First-principles data

InZr2Y (space group Cmcm) by r²SCAN -> elastic stiffness constant C44 41.7 GPa, elastic stiffness constant C55 63.7 GPa, elastic stiffness constant C66 33.0 GPa
Mg2InPN4 (space group Pmn21) by r²SCAN -> elastic stiffness constant C44 78.2 GPa, elastic stiffness constant C55 81.4 GPa, elastic stiffness constant C66 74.3 GPa
Sc2ZrPdCu2Al3 (space group Amm2) by r²SCAN -> elastic stiffness constant C44 49.8 GPa, elastic stiffness constant C55 79.4 GPa, elastic stiffness constant C66 76.9 GPa
YPS4 (space group P2_1/c) by r²SCAN+rVV10 -> elastic stiffness constant C11 30.2 GPa, elastic stiffness constant C12 15.1 GPa, elastic stiffness constant C13 22.2 GPa, elastic stiffness constant C22 64.0 GPa, elastic stiffness constant C23 10.8 GPa, elastic stiffness constant C33 50.7 GPa
Zn2LaSr2 (space group P4/mbm) by r²SCAN -> elastic stiffness constant C11 46.1 GPa, elastic stiffness constant C12 26.0 GPa, elastic stiffness constant C13 16.6 GPa, elastic stiffness constant C33 51.1 GPa, elastic stiffness constant C44 22.1 GPa, elastic stiffness constant C66 15.1 GPa
C13H14Cl2SiZr (space group P-1) by r²SCAN+rVV10 -> elastic stiffness constant C11 21.8 GPa, elastic stiffness constant C12 8.8 GPa, elastic stiffness constant C13 9.1 GPa, elastic stiffness constant C22 19.3 GPa, elastic stiffness constant C23 7.8 GPa, elastic stiffness constant C33 24.8 GPa
SnHfAs2 (space group P-6m2) by r²SCAN -> elastic stiffness constant C11 117 GPa, elastic stiffness constant C12 35.2 GPa, elastic stiffness constant C13 31.7 GPa, elastic stiffness constant C33 129 GPa, elastic stiffness constant C44 44.6 GPa
Zn2Ag2F7 (space group P-1) by r²SCAN -> elastic stiffness constant C45 -10.6 GPa, elastic stiffness constant C46 -3.9 GPa, elastic stiffness constant C56 -2.0 GPa
monoclinic LiYO2 (space group P21/c) by r²SCAN -> elastic stiffness constant C44 56.9 GPa, elastic stiffness constant C55 61.8 GPa, elastic stiffness constant C66 49.5 GPa, elastic stiffness constant C15 35.7 GPa, elastic stiffness constant C25 3.5 GPa, elastic stiffness constant C35 24.2 GPa
Ag2Sr5N (space group Fmmm) by r²SCAN+rVV10 (remark: elastically unstable) -> elastic stiffness constant C44 -2.0 GPa, elastic stiffness constant C55 10.9 GPa, elastic stiffness constant C66 20.6 GPa
Hf2ZrNi4Ge2Si2 (space group Immm) by r²SCAN -> elastic stiffness constant C44 110 GPa, elastic stiffness constant C55 103 GPa, elastic stiffness constant C66 135 GPa
SnPdEu (space group Pnma) by r²SCAN -> elastic stiffness constant C11 105 GPa, elastic stiffness constant C12 39.2 GPa, elastic stiffness constant C13 56.4 GPa, elastic stiffness constant C22 125 GPa, elastic stiffness constant C23 68.3 GPa, elastic stiffness constant C33 107 GPa
Pt2Ba6P (space group C2/m) by r²SCAN+rVV10 -> elastic stiffness constant C11 17.8 GPa, elastic stiffness constant C12 10.6 GPa, elastic stiffness constant C13 14.2 GPa, elastic stiffness constant C22 34.8 GPa, elastic stiffness constant C23 9.2 GPa, elastic stiffness constant C33 22.9 GPa
V2NaRb3O7 (space group C2/m) by r²SCAN -> elastic stiffness constant C44 21.2 GPa, elastic stiffness constant C55 15.9 GPa, elastic stiffness constant C66 20.2 GPa, elastic stiffness constant C15 -13.6 GPa, elastic stiffness constant C25 -2.0 GPa, elastic stiffness constant C35 -3.6 GPa
Sn3ZnRh2Ca2 (space group Cm) by r²SCAN -> elastic stiffness constant C44 61.6 GPa, elastic stiffness constant C55 37.8 GPa, elastic stiffness constant C66 27.9 GPa, elastic stiffness constant C15 2.7 GPa, elastic stiffness constant C25 1.2 GPa, elastic stiffness constant C35 5.0 GPa
Bi4Ti3O12 (space group Aea2) by r²SCAN -> elastic stiffness constant C44 15.5 GPa, elastic stiffness constant C55 66.1 GPa, elastic stiffness constant C66 49.9 GPa